Simulation summary

ordered CaSi<sub>0.5</sub>Ge<sub>0.5</sub>O<sub>3</sub> (space group Fm-3m) / rigid-ion Morse (force field) / volume: 10.1 Å^3/atom
Zr4NbN5 (space group R-3m), neutral Nb-on-Zr antisite (site 1 of 2), 30-atom cell / DFT (PBEsol) / density of states N(E) averaged over approximately E<sub>F</sub> ± 0.4 eV: 0.321 states/eV per atom
B2 VRu (space group Pm-3m), Fe substituting for V, 1 in 16 / PBEsol+DMFT / largest paramagnetic-state d-shell local moment at long times: 2.404 Bohr magnetons / largest unscreened (instantaneous) d-shell local moment: 2.678 Bohr magnetons
(11-20)-oriented BiGa<sub>4</sub>In surface (space group P6/mmm), slab thickness = 9.5 Å / DFT (PBEsol) / mean nearest-neighbor separation: 2.849 Å / extent of the slab's atomic coordinates along the surface normal: 7.435 Å / minimum atomic pair distance r<sub>min</sub>: 2.691 Å